formula	space group	case	theory	remark	result
MgHg2Be2Te5	I-4m2	-	PET-OMat-S (machine-learned potential)	-	bulk modulus 41 GPa
CaSn2S3	P-3m1	at 4.5 GPa	DFT-HSE06	-	onset of strong absorption (10 per μm) 2.237 eV; reflectance at 589 nm 35.16 %; refractive index at 589 nm 3.882; extinction coefficient at 589 nm 0.338; refractive index at 193 nm 1.571; extinction coefficient at 193 nm 2.543
FePdNi	Imm2	-	PET-OMat-S (machine-learned potential)	without LO-TO splitting	highest zone-center phonon 253 cm-1
Ag2TiS3	Cmc21	-	DFT-r2SCAN	-	volume 22.4 Å³/atom
Te2Se	P63mc	-	rev-vdW-DF2	doubtful: the gap is so narrow that the bands may be inverted	hole mass (harmonic mean over directions) 0.224 m_e
KRuBi2O6	R3	-	GAM	-	largest spin moment on one atom 1.992 μB
Sn2PtS6	C2/m	at 6 GPa	optB88-vdW	-	hole mass (harmonic mean over directions) 0.499 m_e
CoPd2NiSi4	Pm	-	MACE-MPA-0 (machine-learned potential)	-	lowest optical phonon at the zone centre (negative if imaginary) 98.71 cm⁻¹
Lu3AlO6	Cmc21	under biaxial strain of +3.6% in the (100) plane	DFT-HSE06	-	lattice constant a 8.532 Å; lattice constant b 11.27 Å; lattice constant c 5.476 Å; density 8.176 g/cm³; mean distance to the nearest neighbour 1.997 Å; shortest distance from Lu to its first shell of neighbours 2.193 Å
Pd2PtZn2O8	C2/m	-	HSE12	-	calculated band gap 2.95 eV
CaCu4In	F-43m	-	MS1	-	density of states within about 0.2 eV of the Fermi level 0.458 states/eV per atom
CsTlHg2Sb2	P-3m1	-	N12-SX	-	calculated band gap 0.00 eV